Simulation summary

crystal; symmetry; system; method; remark; atomic volume [Å3/atom]
SnPt2S2Te2Se2; Cm, #8; -; HSE06+D3(BJ); doubtful: it relaxed to a cell whose proportions differ from the given one's by over 8%; 21
BaLa2Zn3; P4/mmm, #123; -; DFT (r2SCAN); -; 29
Pb3SnS4; R-3m, #166; -; DFT (r2SCAN); -; 26
Ti3Ta6MoW2; Immm, #71; -; DFT (PBEsol); -; 17
Ti2NbRhAl4; Pmmm, #47; -; DFT (PBEsol); -; 15
Y3ScAg6; Amm2, #38; -; DFT (r2SCAN); -; 22
SnZrSi2O7; C2; -; MACE-MPA-0 (machine-learned potential); -; 13
BaMgCu2P2; P-3m1, #164; -; DFT (r2SCAN); -; 19
RbPBr6; C2/m; -1.5% biaxial strain in the (001) plane; DFT (r2SCAN); -; 34
YSc2InN4; Pmm2, #25; +1% equibiaxial strain in (010); optPBE-vdW; -; 13
KLaZr2O6; P4/mmm, #123; -; DFT (PBEsol); -; 14
Ru3Sb; P63/mmc, #194; -; r2SCAN+D3(BJ)+SOC; -; 15
MnPd2Pb; Fm-3m; -; hybrid DFT (HSE06); -; 17
ordered Mg0.2Cd0.4Hg0.4Se; I-4m2, #119; uniaxial strain ∥ [110]: -2.4%; HISS; -; 28
ordered LiTa0.5Nb0.5O3; Amm2, #38; +0.5% equibiaxial strain in (001); DFT (r2SCAN); -; 14
Cu3Co4Ge2; P-3m1, #164; -; HISS; doubtful; 13
KY2NbO6; R3, #146; -; OFR2; -; 14
Mn2AlGe; I4mm, #107; uniaxial strain ∥ [110]: -1%; HSEsol; -; 13
SrAg2Se2; P-3m1, #164; -; r2SCAN+D4; -; 25
ordered Hf0.5Zr1.5Pd3Ag; I4mm, #107; -; HSEsol; -; 17
Ni5Al; Cmmm, #65; uniaxial strain ∥ [001]: -3%; DFT (r2SCAN); -; 11
MgCd4Se5; R3m; -1.2% biaxial strain in the (0001) plane; PET-OMAD-S (machine-learned potential); -; 27
CoNi3; R-3m, #166; +0.8% equibiaxial strain in (0001); MACE-MPA-0 (machine-learned potential); -; 11
YHf2B6; P6/mmm, #191; -; DFT (r2SCAN); -; 11